Computed values

| Compound | Space group | Theory | Near-Fermi-level density of states (DOS, window half-width ≈ 0.4 eV) [states/eV per atom] |
|---|---|---|---|
| Sc3Ru2Ni | P4/mmm | hybrid DFT (HSE06) | 0.372 |